SrGe3Te4 [Pm] | DFT-PBEsol | extinction coefficient at 193 nm: 2.011